V2Nb3CN4 (R-3m) by PET-OMat-S (machine-learned potential) (remark: without LO-TO splitting) -> highest Γ-point phonon frequency 642 cm-1
VTaZrSi6 (P2) by PET-OMAD-S (machine-learned potential) (remark: without LO-TO splitting) -> highest Γ-point phonon frequency 404 cm-1
WSe2, isolated sheet by r2SCAN meta-GGA (remark: without LO-TO splitting) -> highest Γ-point phonon frequency 308 cm-1
skutterudite NiSb3 by PET-OMat-S (machine-learned potential) (remark: without LO-TO splitting) -> highest Γ-point phonon frequency 212 cm-1
SnSb2Te4, isolated sheet by DFT (PBE) (remark: without LO-TO splitting) -> highest Γ-point phonon frequency 163 cm-1
BaSrHfPbO6 (Pmm2) by SevenNet-0 (machine-learned potential) (remark: without LO-TO splitting) -> highest Γ-point phonon frequency 719 cm-1
Ge3Si5 (Amm2), -2% biaxial strain in the (100) plane by SevenNet-0 (machine-learned potential) (remark: without LO-TO splitting) -> highest Γ-point phonon frequency 395 cm-1
ordered ZnS0.5Se0.5 (P-4m2) by SevenNet-l3i5 (machine-learned potential) (remark: without LO-TO splitting) -> highest Γ-point phonon frequency 267 cm-1